DFT results

r²SCAN run on Si2(CN2)N2 [Aea2] finished: net moment = 0.00 μB per atom
r²SCAN run on lithium palladium hydride (LiPdH) [P4/mmm] finished: volume = 10.1 Å³ per atom
r²SCAN run on SrCdS2 [Pnma] finished: volume = 24.5 Å³ per atom
PBE run on intermetallic NbBeZn [Imma] finished: energy of formation = -0.15 eV per atom